Calculated properties

| crystal | case | functional | remark | result |
|---|---|---|---|---|
| NbF5 + AlI3 → NbF4I + AlFI2 (gas-phase ligand exchange) | - | r²SCAN-D4//ωB97X-D3(BJ) | not checked against measurements | ΔH of reaction at 298 K 6.4 kJ/mol |
| polar orthorhombic (space group No. 29) ZrO2 co-substituted with Al (6.25% of cation sites) and Ge (3.12% of cation sites) plus compensating O-site vacancies (1.56% of O sites) | σ = 0, Zr29Al2GeO63 SQS (one configuration), monodomain, direction 1 = longest axis, direction 3 = +P defined from the fluorite structure | r2SCAN | not checked against measurements; the polar phase is strongly distorted | 33 component of the piezoelectric strain tensor d -1.1 pm/V; 31 component of the piezoelectric strain tensor d -2.5 pm/V; 32 component of the piezoelectric strain tensor d -3.8 pm/V; 15 component of the piezoelectric strain tensor d -4.4 pm/V; 24 component of the piezoelectric strain tensor d 15.4 pm/V; d33,f of a substrate-clamped film along the c axis -3.08 pm/V |
| gaseous CHClI⁻ | anion of: chloroiodomethyl radical | ωB97M-V//ωB97X-D3(BJ) | - | multiplicity of the most stable spin state 1 |
| second transition state in the aqueous oxidation of the Si-H bond of Si(OSiH3)3-H (a cluster model of silicon's native oxide) by H2O2 with F⁻ | 3 further explicit waters, etchant at 1 mol/L, its parts already together, multistep oxidation; at this point: H-O forms, Si-H breaks, O-O breaks and 2 H transfers | ωB97M-V/SMD//B3LYP-D4 | probably too high, as this functional overestimates saddles with a long O-O bond | Wiberg bond index of the Si–H bond to the leaving group 0.49; IAO net charge q(Si) of the central atom 1.71 e; q_IAO(leaving H) -0.16 e |